Simulation summary

[rev-vdW-DF2//r2SCAN+rVV10] atomic H adsorbed on hydroxylated α-Al2O3(0001), with 5.1 terminal OH and 5.1 bridging OH per nm², 0.73/nm² coverage (remark: not checked against measurements): adsorption energy (negative if bound) = -0.27 eV, binding energy relative to ½ H2 (negative = more stable than ½ H2) = 2.16 eV